First-principles data

crystal & space group & method & bulk modulus B0 [GPa] \\
\hline
InAl₂GaSb₄ & Pmm2 & DFT-PBE & 45 \\
Ge₄Te₃S & Pm3̄m & PET-MAD-S 1.6 (machine-learned potential) & 55 \\
KNa₃In₄Te₈ & P422 & PET-OMAD-S (machine-learned potential) & 21 \\
SrZn₂Cu₃ & P6/mmm & PET-OMAD-S (machine-learned potential) & 78 \\